Computed values

DFT (r2SCAN) run on MoTiN₂ (P6̄m2), in the HfTiN₂ lattice finished: density of states within about 0.2 eV of the Fermi energy = 0.679 states/eV per atom, average Fermi velocity = 3.023 10⁵ m/s, direction-averaged ωp = 4.177 eV, ab-plane unscreened plasma frequency = 4.226 eV, unscreened plasma frequency along c = 4.077 eV, direction-averaged ρλ = 9.530 10⁻¹⁶ Ω m²